Simulation summary

Compound & Space group & Theory & Result \\
\hline
LiIrAl$_{2}$ & Fm$\bar{3}$m, #225 & DFT (r2SCAN) & average Bader volume of Li 3.0 Å³; average Bader volume of Ir 37.1 Å³; average Bader volume of Al 7.0 Å³ \\
Rb$_{3}$VTe$_{3}$Se & R3m, #160 & r²SCAN+rVV10 & average Bader volume of Rb 30.5 Å³; average Bader volume of V 12.4 Å³; average Bader volume of Te 54.9 Å³; average Bader volume of Se 44.1 Å³ \\